Simulation summary

DFT-PBE run on ordered ZrSi₁.₅Ge₀.₅ (C2, No. 5), (100)-oriented surface, film thickness 6.7 Å finished: computed E_gap = 0.00 eV
r²SCAN+rVV10 run on ordered Sn₀.₁₂₅Ge₀.₇₅Si₀.₁₂₅ (P3m1, No. 156), Ga_Sn defect, substitution level 1/4 (remark: doubtful: it includes the strain energy of another functional's geometry) finished: substitution energy = -0.41 eV
BLYP run on K2Na2OICl (I4mm) (remark: doubtful: it includes the strain energy of another functional's geometry) finished: mixing energy relative to K₂Na₂OI₂ and K₂Na₂OCl₂ in the I4/mmm structure = 12.09 meV atom⁻¹
DFT-PBE run on zinc-blende aluminum phosphide, (110)-oriented surface, film thickness 15.6 Å finished: ionization potential (IP) = 5.72 eV